We ran r²SCAN on CaCu3Ru4O12 (Im-3) and found that its square root of the per-axis mean-square displacement (MSD) of Ca at 298 K is 0.092 Å, its square root of the per-axis mean-square displacement (MSD) of Cu at 298 K is 0.062 Å, its square root of the per-axis mean-square displacement (MSD) of Ru at 298 K is 0.050 Å and its square root of the per-axis mean-square displacement (MSD) of O at 298 K is 0.078 Å.
We ran r²SCAN+rVV10 on cubic TcC3O3Cl (I-43m, No. 217) and found that its square root of the per-axis mean-square displacement (MSD) of Tc at 298 K is 0.128 Å, its square root of the per-axis mean-square displacement (MSD) of C at 298 K is 0.148 Å, its square root of the per-axis mean-square displacement (MSD) of O at 298 K is 0.189 Å and its square root of the per-axis mean-square displacement (MSD) of Cl at 298 K is 0.135 Å.
When hexagonal Pr(OH)3 is calculated with r²SCAN, the square root of the per-axis mean-square displacement (MSD) of Pr at 298 K is 0.080 Å, the square root of the per-axis mean-square displacement (MSD) of O at 298 K is 0.104 Å and the square root of the per-axis mean-square displacement (MSD) of H at 298 K is 0.200 Å.
When tetragonal Al2IrO6 (P42/mnm, No. 136) is calculated with r²SCAN, the square root of the per-axis mean-square displacement (MSD) of Al at 298 K is 0.058 Å, the square root of the per-axis mean-square displacement (MSD) of Ir at 298 K is 0.043 Å and the square root of the per-axis mean-square displacement (MSD) of O at 298 K is 0.063 Å.